DFT results

When Li$_{3}$Sc$_{3}$Nb$_{2}$C$_{4}$ in P$\bar{3}$m1, No. 164 is calculated with DFT-PBEsol, the volume is 15.3 Å³ per atom.

We ran r2SCAN+U+rVV10 on manganese(III) chloride in C2/m, No. 12 and found that its volume is 23.3 Å³ per atom.